Calculated properties

Compound; Symmetry; System; Theory; Remark; Result
triply Si-backbonded Si dangling-bond defect with additional Cl close to where HfO₂ meets the (001) face of silicon; -; 0.7 Å into the Si from interface 2, the lower (001) face of Si against HfO2; HSE06; "one site in one model; the site was built around H, so may be tight; a lower structure may be missing; the passivant also bonds to other atoms; not checked against measurements"; "passivation reaction energy (negative if exothermic) exchanging atoms with Cl2 molecules (Fermi level at mid-gap of Si) -2.32 eV; passivation reaction energy (negative if exothermic) from HCl, releasing 1/2 H2 (Fermi level at mid-gap of Si) -1.34 eV"
amorphous SiO₂ with 4.1 Si-CH₃ groups/nm²; -; "C atom (in a molecule with no bond to the surface; bonded to 3 H and C; one of 3 alike) of intact adsorbed dicobalt hexacarbonyl tert-butylacetylene, coverage 0.69 per nm²"; HSE06 ΔSCF on r2SCAN+rVV10 geometries; "its lab check passed, but had no case like this; one small patch, and a learned potential made the glass"; core-level C 1s binding energy (from the vacuum level of the adsorbate-free surface, calibrated to one measured line) 289.38 eV
t-phase HfO₂ (P42/nmc) with 6.25% Gd (cation-site basis) and 1.56% compensating O vacancies (O-site basis); -; clamped to the polar phase's (001) plane at +2% biaxial strain, in its own lowest orientation, one quasi-random Hf30Gd2O63 cell; HSE06 on r2SCAN+rVV10 geometries; "not checked against measurements; the tetragonal cell is distorted, and is tetragonal only on average; 4f levels left out"; calculated band gap (counting any defect levels) 6.04 eV
gas-phase ion-pair formation e⁻ + AlMe3(NCMe) → AlMe2(NCMe)⁺ + CH3⁻ + e⁻; -; NCMe: acetonitrile; CCSD(T)//ωB97X-D3(BJ); not checked against measurements; thermochemical threshold energy at 0 K 8.19 eV
polar orthorhombic (Pca21) Hf0.5Zr0.5O2 with Sc on 12.5% of the cation sites and compensating vacancies on 3.12% of the O sites; -; stress-free, one quasi-random Hf14Zr14Sc4O62 cell, single domain, axis 1 the long one and 3 along the polarization as counted from fluorite; LDA; "not checked against measurements; the polar phase is strongly distorted"; "piezoelectric constant d31 4.6 pm/V; piezoelectric constant d32 -4.1 pm/V; piezoelectric constant d15 6.3 pm/V; piezoelectric constant d24 16.0 pm/V"
Os on W's site in free-standing monolayer 2H-WSe2; -; -; HSE06; "a hybrid suits the metal reservoir poorly; a lower bound, as the guest's own compounds aren't counted; not checked against measurements"; "formation energy when neutral (W-rich, with Os from hcp Os) 2.53 eV; formation energy when neutral (Se-rich, with Os from hcp Os) 0.59 eV"
Se-doped InAs (F-43m, 6.6×10²⁰ cm⁻³, 3.7% of As sites substituted); -; periodic array of neutral dopants, at the undoped r2SCAN+rVV10 lattice, no spin-orbit coupling; r2SCAN; "not checked against measurements; the sampled k-points may miss some valleys"; Fermi level above the conduction band edge 1.352 eV
a-In-Zn-O (cation ratio In:Zn = 1:2); -; "O atom (bonded to 4 In; 2.64 Å from the defect) at an O vacancy (charge 0; the missing O was bonded to 2 In and 2 Zn; nearest metals In at 1.5 Å, Zn at 1.9 Å, In at 2.6 Å, Zn at 3.0 Å and Zn at 3.0 Å)"; r2SCAN; "not checked against measurements; a learned potential made the glass; with the core hole its sign may differ"; "initial-state O 1s binding-energy shift (relative to its element's mean in the defect-free film) -0.38 eV; initial-state O 1s binding-energy shift (relative to the same atom without the defect) 0.07 eV"
S at the Σ9 (111)/(-1-15)[1-10] asymmetric tilt grain boundary in fcc Cu; -; one solute atom per 1.00 nm²; r2SCAN; not checked against measurements; free-surface segregation energy from a substitutional site in bulk Cu (negative if bound) (solute left where the cleavage finds it) -2.14 eV
Si₀.₅Ge₀.₅(100)-(2×1), initially with one H on each dimer atom, in which 1.6 H per nm² have been swapped for Br; -; removal of one surface atom as SiBr(g), 1.23 nm² cell; RPBE//r2SCAN+rVV10; "not checked against measurements; an upper bound; one random arrangement of the alloy"; removal energy (at the easiest site found, with any ligands taken from the surface) 4.93 eV
reaction Mo(CH2CHCH2)Cp(CO)2* → Mo(CH2CCH2)Cp(CO)2* + H* on Mo(321); -; -; RPBE//rev-vdW-DF2; this method puts whole depositions too far uphill; reaction energy (each species adsorbed separately) -0.62 eV
pristine (100) surface of TiN; -; "reaction [C4H7O]* + Mo(PhEt)2 → [C4H7O]Mo(PhEt)* + PhEt (Mo(PhEt)2 = bis(ethylbenzene)molybdenum) at a full inhibitor layer of butanal (bound by butanal → C4H7O* + ½ H2; 5.6 per nm²), 1.78 nm² cell"; optB88-vdW//r2SCAN+rVV10; "not checked against measurements; the separated products may be too high"; reaction energy (from the separated reactants to the separated products) 1.57 eV
addition reaction MoO₂I₂ + NH₃ → Mo(NH₂O)(OH)I₂ in the gas phase; -; -; transition-state theory with Eckart tunneling on r2SCAN-D4//ωB97X-D3(BJ); "not checked against measurements; part of the path wasn't followed, so the barrier may be higher; needs a change of spin, so may be far slower; may be far slower at low pressure"; "log10 of the rate constant in cm³ molecule⁻¹ s⁻¹ (100 °C, triplet path, high-pressure limit) -56.8; log10 of the rate constant in cm³ molecule⁻¹ s⁻¹ (200 °C, triplet path, high-pressure limit) -47.6; log10 of the rate constant in cm³ molecule⁻¹ s⁻¹ (300 °C, triplet path, high-pressure limit) -41.7; log10 of the rate constant in cm³ molecule⁻¹ s⁻¹ (400 °C, triplet path, high-pressure limit) -37.5"
Pt_Mo in free-standing monolayer 2H-MoTe₂; -; -; r2SCAN+rVV10; such values missed their lab check; "transition level above valence band (0/-1) 0.86 eV; transition level below conduction band (0/-1) 0.31 eV; transition level relative to the vacuum level (0/-1) -4.22 eV; transition level above valence band (-1/-2) 1.40 eV; transition level below conduction band (-1/-2) -0.23 eV; transition level relative to the vacuum level (-1/-2) -3.68 eV"
4H-SiC; P63mc; interstitial C next to interstitial F, 4H polytype, charge -2, spin 1/2, about Cs symmetry, nucleus: C with 4 Si at 1.84 to 1.90 Å, 2.64 Å from the atom with the most spin, mean of 2 alike; r2SCAN on HSE06 geometries; -; net spin on the atom (in its Voronoi cell) 0.057 electrons
monoclinic HfO2; P21/c; La on Hf's site next to a vacancy of O, charge -2, spin 1/2, on the O site with 3 Hf at a mean 2.08 Å, about C1 symmetry, nucleus: Hf with 6 O at 2.13 to 2.44 Å, with the most spin; DD-PBE0 on HSE06 geometries; "hardly checked against measurements for such a metal; the orbital term is left out, and may be large; the isotropic part lacks core polarization"; "isotropic ¹⁷⁷Hf hyperfine coupling a 85.0 MHz; axial ¹⁷⁷Hf hyperfine coupling b (A∥ = a + 2b) -9.16 MHz"
gaseous Si(NCO); -; name: (isocyanato)silicon; ωB97X-D3(BJ); -; Si-N distance 1.709 Å
amorphous SiO₂ network averaging 1/6 OH group per Si atom (model stoichiometry Si₃₆O₇₅H₆); -; one He atom, at one cell's lowest site, centred 3.04 Å from the nearest atom of the undisturbed glass, closest contact He to O 3.05 Å, at rest; r2SCAN+rVV10; the glass is a bond-switching model; "Bader charge of He -0.01 e; largest displacement of an atom of the glass 0.01 Å; strain energy of the glass 0.00 eV"
Si₃₀C₁₀O₅₅H₃₀ model of organosilicate glass (SiCOH) with a methyl-to-silicon ratio of 1:3; -; one Cl2 molecule, at one cell's bottleneck, centred 0.96 Å from the nearest atom of the undisturbed glass, closest contact Cl to H 2.58 Å; transition-state theory on r2SCAN+rVV10; "not checked against measurements; the glass is a bond-switching model; may hold only below about 10^4 Pa; a lower path may be missing; uncertain by an order of magnitude or more; a real film may be far more permeable"; log10 of the permeability in mol/(m s Pa) (that cell's, dilute gas, 25 °C) -23.4
the gas-phase dissociative electron attachment e⁻ + BuPO3H2 → nBu⁻ + PO(OH)2; -; parent molecule: butylphosphonic acid; CCSD(T)//ωB97X-D3(BJ); not checked against measurements; thermochemical threshold energy at 0 K 3.95 eV
tetragonal P42/nmc Hf₀.₅Zr₀.₅O₂ with Ge substituting 18.8% of the cations; -; stress-free, one quasi-random Hf13Zr13Ge6O64 cell; HSE06; "not checked against measurements; the tetragonal cell is distorted, and is tetragonal only on average"; mean optical permittivity 4.41
unimolecular gas-phase decomposition of Al(GeH₃)Cl₂ to AlCl₂ + GeH₃; -; -; PBE0-D3(BJ)//ωB97X-D3(BJ); not checked against measurements; bond dissociation energy at 0 K 2.87 eV
an isolated pair of neutral V and Zn atoms; -; lowest electronic state found, the interaction energy over the bare nuclei's repulsion; scalar-relativistic r2SCAN; "not checked against measurements; r2SCAN's free V atom has a configuration that isn't the lowest in CCSD(T)"; "screening function (1.5 Å apart) 0.00156; screening function (1.6 Å apart) 0.00111; screening function (1.8 Å apart) 0.000538; screening function (2 Å apart) 0.000189; screening function (2.2 Å apart) -7.66e-06; screening function (2.4 Å apart) -0.000104"
gas-phase reaction Hf(N(CH3)2)3Cp + SiH3OH → Hf(N(CH3)2)3(OSiH3) + CpH; -; "second reactant: a molecular model of a lone silanol, in its smallest model; surface modeled: silica"; transition-state theory with Eckart tunneling on ωB97M-V//ωB97X-D3(BJ); not checked against measurements; "log10 of the rate constant in cm³ molecule⁻¹ s⁻¹ (100 °C, high-pressure limit) -22.0; log10 of the rate constant in cm³ molecule⁻¹ s⁻¹ (200 °C, high-pressure limit) -20.6; log10 of the rate constant in cm³ molecule⁻¹ s⁻¹ (300 °C, high-pressure limit) -19.7; log10 of the rate constant in cm³ molecule⁻¹ s⁻¹ (400 °C, high-pressure limit) -19.0"
gas-phase dissociative ionization e⁻ + BMe2(O2CH) → BMe(O2CH)⁺ + CH3 + 2 e⁻; -; -; r2SCAN-D4//ωB97X-D3(BJ); not checked against measurements; thermochemical threshold energy at 0 K 10.43 eV
diamond-structure Ge (Fd-3m) in which P replaces 0.781% of the atoms (N_P = 3.4×10²⁰ cm⁻³); -; periodic array of neutral dopants, at the undoped r2SCAN lattice, no spin-orbit coupling, conduction band edge taken at L; LAK on r2SCAN geometries; "the same calculation in HSE06 missed its lab check; the Fermi level is uncertain; the sampled k-points may miss some valleys"; "Fermi level above the valence band edge 0.970 eV; rise of the absorption edge 0.206 eV"
single Cr atom on freestanding 1H-WSe₂ monolayer with two adjacent Se column vacancies (four Se atoms missing); -; at the transition state for passing through; r2SCAN+rVV10; -; deformation energy of the sheet 2.18 eV
GeH + O⁻ channel of DEA to gaseous Ge(O)H; -; -; ωB97M-V//ωB97X-D3(BJ); not checked against measurements; thermochemical threshold energy at 0 K 2.95 eV
a-InGaZnO₄ (cooling rate 270 K/ps); -; "O atom (bonded to 2 In and 1 Ga; 3.51 Å from the defect) at an O vacancy (charge 0; the missing O was bonded to 2 In and 2 Zn; nearest metals Zn at 1.7 Å, In at 1.9 Å, In at 2.1 Å, Zn at 2.6 Å and Zn at 3.2 Å)"; r2SCAN; "not checked against measurements; a learned potential made the glass; with the core hole its sign may differ"; "initial-state O 1s binding-energy shift (relative to its element's mean in the defect-free film) -0.06 eV; initial-state O 1s binding-energy shift (relative to the same atom without the defect) -0.13 eV"
H-Si(111) surface with each top Si atom singly terminated; -; etch step (*Si)3SiCl + H2O(g) → (*Si)2SiCl(OH) + *SiH (H2O breaking the Si-Si back bond), 1.15 nm² cell; r2SCAN+rVV10; -; "length of the new Si-O bond in the product 1.67 Å; length of the new Si-H bond in the product 1.51 Å"
Zn in place of one Al atom 4.0 Å below the Al-terminated Al3Ti(110) surface; -; -; rev-vdW-DF2; -; "height of Zn above the clean surface's top atoms -3.95 Å; displacement of Zn from the lattice site 0.02 Å; distance from Zn to the nearest Ti 2.71 Å; distance from Zn to the nearest Al 2.84 Å; Bader charge of Zn -0.69 e; largest displacement of a host atom 0.03 Å"
hafnon (HfSiO₄); -; antisite Si on the Hf sublattice (SiHf), charge +1, spin 1/2, about C1 symmetry, nucleus: Si with 4 O at 1.57 to 1.67 Å, 1.67 Å from the atom with the most spin; r2SCAN on HSE06 geometries; "a lower, rearranged state exists; the isotropic part lacks core polarization"; "isotropic ²⁹Si hyperfine coupling a 29.5 MHz; axial ²⁹Si hyperfine coupling b (A∥ = a + 2b) -0.52 MHz"